Computed values

formula	symmetry	theory	result
Pd13Be11Zn2	Cmmm	DFT-PBEsol	density 9.03 g/cm³; states at Fermi level 0.35 per eV per atom
KLiY2Ge2S6	P21/m	r²SCAN+rVV10	volume 24 Å³ per atom
Ba2AsSe	I41/amd	DFT-r2SCAN	magnetic moment 0.0 μB per atom
UCo3Be2	P6/mmm	DFT-r2SCAN	magnetic moment 0.0 μB per atom